Simulation summary

DFT-PBE run on ZnSnPAs (Pmm2, orthorhombic), silicon replacing arsenic, 12.5% Si substitution finished: lattice parameter along the a axis = 4.101 Å, lattice parameter b = 4.126 Å, c = 5.797 Å, mean dopant-site bond length (CN = 4) = 2.490 Å, change in cell volume per atom = -0.484 %